Computed values

Within r2SCAN meta-GGA, HfMo2Nb6(100) surface [No. 12] (9.8 Å slab) is found to have a surface energy σ of 2.90 J m-2.
Within DFT-LDA, Ir3Zn(11-20) surface [No. 187] (6.8 Å slab) (remark: doubtful: it includes the strain energy of another functional's geometry) is found to have a surface energy σ of 3.48 J m-2.
Within DFT (PBEsol), Ba2GeO2Te2(110) surface [No. 11] (9.3 Å slab) is found to have a surface energy σ of 0.46 J m-2.
The (11-20) surface of Cd2HgZn2Se5 [R3m] (4.2 Å film) was studied in DFT-LDA (remark: doubtful: it includes the strain energy of another functional's geometry), where its surface energy σ equals 0.33 J m-2.
Within HSE06 hybrid DFT, germanium ditelluride(110) surface [No. 122] (8.3 Å slab) (remark: doubtful: it includes the strain energy of another functional's geometry) is found to have a surface energy σ of 0.42 J m-2.
Within optB88-vdW, Cu2GeHgS3Te(010) surface [No. 8] (4.0 Å slab) (remark: doubtful: it includes the strain energy of another functional's geometry) is found to have a surface energy σ of 0.49 J m-2.
The (010) surface of InAuAs2 [C2/m] (3.7 Å film) was studied in MACE-MPA-0 (machine-learned potential), where its surface energy σ equals 0.37 J m-2.
Within DFT (PBEsol), HfN4Sc4(10-11) surface [No. 166] (5.5 Å slab) is found to have a surface energy σ of 2.48 J m-2.
The (100) surface of Li5CuO4 [P-1] (6.6 Å film) was studied in SevenNet-0 (machine-learned potential), where its surface energy σ equals 0.49 J m-2.
Within r2SCAN meta-GGA, Sn2TaTi3(10-10) surface [No. 164] (4.0 Å slab) is found to have a surface energy σ of 1.77 J m-2.
Mn2Se4Ti(010) surface [No. 8] (5.2 Å slab) was studied in DFT (PBEsol), where its surface energy σ equals 0.71 J m-2.
Within SevenNet-l3i5 (machine-learned potential), Au4CuGa2(110) surface [No. 55] (10.9 Å slab) is found to have a surface energy σ of 0.64 J m-2.